Mg(C₂H₄NO₂)(H₂O)₄⁺ (aq), octahedral, singlet, ligand bound by 1 amine N and 1 carboxyl O; ligand, in any protonation state: glycinate by ωB97M-V/SMD//B3LYP-D4 with no outer waters → IAO charge on Mg 1.65 e, intrinsic atomic orbital charge on the glycinate ligand -0.87 e, average H2O ligand charge (IAO) 0.05 e, intrinsic atomic orbital (IAO) charge of the most positive hydrogen 0.435 e
aqueous [Mg(OH)2(H2O)4], distorted octahedral, singlet by ωB97M-V/SMD//B3LYP-D4 with no outer waters → IAO charge on Mg 1.65 e, average H2O ligand charge (IAO) 0.01 e, ⟨q_IAO⟩ of the OH ligands -0.84 e, intrinsic atomic orbital (IAO) charge of the most positive hydrogen 0.428 e